- initially bare Mo(100), then modified (added S: 1.3 per nm²), recoil ejection of S from the surface, kick along the outward normal to the S atom, which has 5 S-Mo bonds to the surface and is outermost, 0.79 nm² cell at 0 K, one trajectory after a recoil of 7.391 eV: r2SCAN molecular dynamics sulfur height increase Δh at 8.2 fs 0.53 Å, sulfur height increase Δh at 17.5 fs 1.07 Å, sulfur height increase Δh at 26.94 fs 1.51 Å, sulfur height increase Δh at 41.97 fs 2.03 Å, sulfur height increase Δh at 62.26 fs 2.56 Å, sulfur height increase Δh at 87.19 fs 3.07 Å